* CuIrO2 in Cm: DFT-r2SCAN net moment 0.00 μB/atom
* monoclinic MoNbKO6 in Cc, monoclinic, (110) face: r²SCAN+rVV10 (remark: may be polar) surface energy 0.88 J/m2
* orthorhombic AgLuCaTe3 in Pnma, orthorhombic: r²SCAN+rVV10 density 6.84 g/cm³, energy above competing phases 40 meV/atom, cohesive energy 4.18 eV/atom
* triclinic RhCoSbAs3 in P-1, triclinic, spin-restricted: r²SCAN+rVV10 density 8.10 g/cm³, cohesive energy 4.20 eV/atom
* triclinic V2TiO6 in P-1, triclinic: r²SCAN+U volume 11.6 Å³/atom
* triclinic PdOsLu in P1, triclinic: DFT-r2SCAN volume 17.6 Å³/atom
* monoclinic Al2PdBaO5 in C2, monoclinic: PET-MAD, harmonic, on a structure that the potential relaxed and DFT didn't lowest optical phonon at Γ (negative if imaginary) by a learned potential 32 cm⁻¹, highest phonon at Γ without the LO shift by a learned potential 940 cm⁻¹, lowest phonon among the waves that double the cell (negative if imaginary) by a learned potential 17 cm⁻¹, most imaginary phonon (negative, or 0 if there is none) by a learned potential 0 cm⁻¹, top of the phonon spectrum by a learned potential 966 cm⁻¹, mean phonon frequency by a learned potential 396 cm⁻¹
* orthorhombic Pt2CoMo in Pmma, orthorhombic: DFT-r2SCAN density 15.79 g/cm³, energy above competing phases 84 meV/atom, cohesive energy 5.64 eV/atom, states at Fermi level 0.68 per eV per atom